DFT results

crystal	symmetry	case	method	remark	defect formation energy [eV]
Zr3Ti3Ge2Si	P31m, trigonal	Vac_Ti^{×}, 27-atom cell, chemical potentials of the pure elements	HSE06	doubtful: it includes the strain energy of another functional's geometry	3.5
Hf6Ir5Rh	P-1	neutral Ir vacancy (next to 7 Hf and 4 Ir), 24-atom cell, from the pure elements	PET-OMat-S (machine-learned potential)	-	2.4
CaPt4Si2	P42/mnm, tetragonal	Pt_Si^{×}, 28-atom cell, chemical potentials of the pure elements	PBEsol	-	2.1
Yb5Sn3	I4/mcm, tetragonal	Vac_Sn^{×} (10-fold site), Sn-rich environment, 32 atoms per supercell	PBEsol	doubtful: it relaxed to a cell whose proportions differ from the given one's by over 8%	2.9
LiCdPSe4	I-4, tetragonal	Vac_P^{×}, 35-atom cell, chemical potentials of the pure elements	r2SCAN+rVV10	doubtful: it includes the strain energy of another functional's geometry	2.9
InGa4AsSb4	Cm, monoclinic	Vac_Ga^{×} (site 4 of 4), 30-atom cell, chemical potentials of the pure elements	r2SCAN	doubtful	2.4
Hf5In3	Cmmm, orthorhombic	Vac_Hf^{×} (site 3 of 3), Hf-rich environment, 32 atoms per supercell	SevenNet-0 (machine-learned potential)	-	1.5
Cu2GaAlO4	Pmma	neutral Cu-on-Ga antisite, 32-atom cell, from the pure elements	BEEF-vdW	doubtful: it includes the strain energy of another functional's geometry	3.3
CaPtPb2O6	Cmmm	neutral H interstitial, 30-atom cell, from the pure elements	PET-OMAD-S (machine-learned potential)	-	-0.7
Ir3Ni5Si8	Cm, monoclinic	Vac_Si^{×} (site 5 of 6), 32-atom cell, chemical potentials of the pure elements	r2SCAN	-	2.6
Co3Ni5	Pmm2, orthorhombic	Vac_Ni^{×} (site 2 of 5), Co-rich environment, 32 atoms per supercell	MACE-MPA-0 (machine-learned potential)	-	1.5
CsTe2O6	Fd-3m, cubic	Vac_Te^{×}, 36-atom cell, chemical potentials of the pure elements	r2SCAN	doubtful	8.1
FrRb2Au3	P4/mmm, tetragonal	Vac_Au^{×} (next to 6 Au, 4 Fr and 4 Rb), 24-atom cell, chemical potentials of the pure elements	mBEEF	doubtful: it includes the strain energy of another functional's geometry	0.5
MgRh4ZnGa2	P4/mmm, tetragonal	Rh_Zn^{×}, 32-atom cell, chemical potentials of the pure elements	PET-MAD-S 1.6 (machine-learned potential)	-	2.0
La6RhP2S3	C2/m, monoclinic	Vac_La^{×} (next to 2 P, 1 Rh and 3 S), 36-atom cell, chemical potentials of the pure elements	r2SCAN+SOC	doubtful: it includes the strain energy of another functional's geometry	3.8
Ga7P2As4Sb	Cm, monoclinic	Ga_As^{×} (site 4 of 4), 42-atom cell, chemical potentials of the pure elements	PBEsol	-	1.9
GaAl2BAs4	R3m, rhombohedral	Al_As^{×} (next to 1 Al and 3 B), 32-atom cell, chemical potentials of the pure elements	MACE-MPA-0 (machine-learned potential)	-	0.5
SrLa2Ag	P4mm	neutral La-on-Sr antisite, 32-atom cell, from the pure elements	HSE06	doubtful: it includes the strain energy of another functional's geometry	-0.1
AuAg14Zn	Amm2, orthorhombic	Au_Ag^{×} (site 6 of 7), 32-atom cell, chemical potentials of the pure elements	MACE-MPA-0 (machine-learned potential)	-	-0.2
Ba3Ti2MnO9	P-3m1	neutral Ti-on-Ba antisite (site 1 of 2), 45-atom cell, from the pure elements	r2SCAN	doubtful: the cell's symmetry or starting geometry may have kept it from a lower structure	4.2
In2SbBi	I-42d, tetragonal	In_Bi^{×}, 32-atom cell, chemical potentials of the pure elements	mBEEF	doubtful: it includes the strain energy of another functional's geometry	0.7
BaCaZnTe3	Cmcm, orthorhombic	Vac_Ba^{×}, 36-atom cell, chemical potentials of the pure elements	PBEsol	-	5.3
YbRh2Si2	I4/mmm	neutral Rh vacancy, 25-atom cell, from the pure elements	HSE06	doubtful: it includes the strain energy of another functional's geometry	3.5
Ti4SnSiN2	P-6m2	neutral Si-on-Sn antisite, 32-atom cell, from the pure elements	HSE06	doubtful: it includes the strain energy of another functional's geometry	-0.3
Ge3BiGaTe6	Cm, monoclinic	Cu_i^{×}, 33-atom cell, chemical potentials of the pure elements	LDA	-	0.5
TaVMn	Imma	neutral Mn vacancy, 36-atom cell, from the pure elements	HSE06	doubtful: it includes the strain energy of another functional's geometry	1.8
Y2Sc2BBr5	C2/m	neutral Sc-on-Y antisite, 30-atom cell, from the pure elements	MACE-MPA-0 (machine-learned potential)	-	0.2
InAlAsSb	R3m	neutral In vacancy (next to 1 As and 3 Sb), 32-atom cell, from the pure elements	SevenNet-0 (machine-learned potential)	-	0.7
Fe3C	P6322	neutral B interstitial, 24-atom cell, from the pure elements	HSE06	doubtful: it includes the strain energy of another functional's geometry	1.9
RhNi	I41/amd	neutral Ni vacancy, 36-atom cell, Rh-rich	PBEsol	-	1.6
ScNi4Au	F-43m	neutral Sc vacancy, 24-atom cell, from the pure elements	PBEsol	-	5.3
ordered CdS0.25Se0.75	Pm, monoclinic	S_i^{×}, 32-atom cell, chemical potentials of the pure elements	HSE06	doubtful: it includes the strain energy of another functional's geometry	1.6